crystal, symmetry, case, functional, remark, result
intermetallic MgZrPd2, "P4/mmm, #123", "(110) facet, 9.1 Å film", LDA, -, density of states within about 0.2 eV of the Fermi level 0.640 states/eV per atom
intermetallic NbW6Mo5, "Immm, #71", "(001) facet, 6.7 Å film", BEEF-vdW, -, density of states within about 0.2 eV of the Fermi level 0.976 states/eV per atom
CrIrNi, P21/m, "(010) surface, 6.2 Å film", PBEsol, -, density of states within about 0.2 eV of the Fermi level 1.248 states/eV per atom
intermetallic WCr4, "I4/m, #87", -, LDA, -, density of states within about 0.2 eV of the Fermi level 0.735 states/eV per atom
intermetallic SrAgCu, -, "(11-20) film, about 11 Å thick, with Au for the outermost Ag", HISS, doubtful, density of states within about 0.2 eV of the Fermi level 0.343 states/eV per atom
Mo2CSi, "P-6m2, #187", "(11-20) facet, 8.9 Å film", MS-B86bl, -, density of states within about 0.2 eV of the Fermi level 0.504 states/eV per atom
MoPd5, -, "(10-10) film, about 8 Å thick ({11-20} on the underlying hexagonal axes), with Ni for the outermost Pd", r2SCAN, -, density of states within about 0.2 eV of the Fermi level 0.996 states/eV per atom; spin polarisation near the Fermi level -12.81 %; largest spin moment on one atom 0.847 μB
intermetallic MgRuNiAl, "F-43m, #216", "(110) facet, 8.4 Å film", HSE12, doubtful, density of states within about 0.2 eV of the Fermi level 0.368 states/eV per atom
intermetallic Mg5PdAg4, "P4/mmm, #123", -, SOGGA, -, density of states within about 0.2 eV of the Fermi level 0.316 states/eV per atom
CeCoSb2, P4/nmm, "(101) surface, 7.8 Å film", r²SCAN+SOC, -, "density of states within about 0.2 eV of the Fermi level 0.769 states/eV per atom; largest spin moment on one atom 1.297 μB; largest orbital moment on one atom, in size 0.204 μB"
Hf2CrIn, P4/mmm, "(110) surface, 4.6 Å film", HSE06, doubtful, density of states within about 0.2 eV of the Fermi level 0.621 states/eV per atom
intermetallic NiCu, "R-3m, #166", "(10-11) facet, 4.3 Å film", PBEsol, -, density of states within about 0.2 eV of the Fermi level 1.280 states/eV per atom; spin polarisation near the Fermi level -69.44 %; largest spin moment on one atom 0.552 μB
intermetallic TiAuZn2, "F-43m, #216", "(110) facet, 4.4 Å film", LDA, -, density of states within about 0.2 eV of the Fermi level 0.955 states/eV per atom
Ba5Ca, Amm2, "(010) surface, 4.3 Å film", LDA, "doubtful: the cells may differ in a second way, such as a distortion that only some of them made, so their differences needn't come from the stated change", density of states within about 0.2 eV of the Fermi level 1.172 states/eV per atom
intermetallic Y3ScAg2, "P4/mmm, #123", "(101) facet, 13.6 Å film", r2SCAN, -, density of states within about 0.2 eV of the Fermi level 1.079 states/eV per atom
intermetallic Nb6Ru7, "R-3m, #166", "(10-11) facet, 8.7 Å film", r2SCAN, -, density of states within about 0.2 eV of the Fermi level 0.901 states/eV per atom